First-principles data

Task: estimate the ωB97M-V/C-PCM//B3LYP-D4 result for the aqueous cleavage of the Si-O bond of SiF-O at a corner of the cube Si8O12, whose other corners bear H (a cluster model of SiO2) by HF (3 further explicit waters, etchant at 1 mol/L, associative path) (remark: this method missed its lab check).
Answer: G_rel of the product complex (25 °C, reference: infinitely separated reactants) 28.3 kJ mol⁻¹